Simulation summary

TiN (100), bare, reaction MoCl5 → MoCl4* + Cl* at a full inhibitor layer of thiophene (bound by thiophene → C4H3S* + ½ H2; 3.9 per nm²), less one molecule per cell,, surface cell area 1.78 nm² by r2SCAN+rVV10 → partial charge of the reacting Ti atom at the transition state from Bader analysis 1.95 e, partial charge of the reacting Mo atom at the transition state from Bader analysis 1.68 e, partial charge of the reacting Cl atom at the transition state from Bader analysis -0.66 e
fluorinated rutile TiO₂(110) surface with 5.2 terminal and 5.2 bridging F atoms per nm², etch step *TiF2 + HCl(g) → *TiF2-Cl + H (on 1 O) (HCl splitting its H-Cl bond), reactant geometry around one Ti of the site: r(Ti-O) = 1.86, 1.90, 1.90, 2.02 Å, r(Ti-F) = 1.97, 1.97 Å, in-plane cell area 1.15 nm² by r2SCAN+rVV10 (remark: sensitive to the slab's thickness; the surface is metastable, as it has a lower form) → TS Bader partial charge on the reacting Ti atom 2.36 e, TS Bader partial charge on the reacting O atom -1.26 e, TS Bader partial charge on the reacting Cl atom -0.46 e, TS Bader partial charge on the reacting H atom 0.55 e